compound	symmetry	case	method	remark	result
Y₂Sc₃In₃N₈	#115	-	HSEsol	-	calculated largest Eg near the Fermi energy 1.312 eV; calculated HOMO-LUMO gap 1.312 eV
Na₄MgSi₂Se₆	#5	neutral Se-on-Na antisite defect (Se(Na)) (site 1 of 4), 26-atom supercell, referenced to the pure elements	DFT-HSE06	doubtful: it includes the strain energy of another functional's geometry	E_f 3.97 eV
MnSnS₄	#10	2D sheet, thickness of 3 layers	DFT (LDA)	-	cleaving energy 0.32 J/m²
NbFeP	#62	-	MACE-MPA-0 (machine-learned potential)	-	bulk modulus B 274 GPa
barium orthogermanate	#139	(001) facet, 19.4 Å slab	DFT-HSE06	-	specific surface energy 0.30 J/m²
SrAu₂Cu	#166	(101̄0) facet, 5.1 Å slab	DFT-HSE06	-	calculated band gap 0.00 eV
MgHg₂Zn₂Te₅	#160	-	HISS	-	conduction-band effective mass 0.09 mₑ
Mg₂Cd₃SSe₄	#160	(112̄0) facet, 8.4 Å slab	DFT-r2SCAN	-	specific surface energy 0.42 J/m²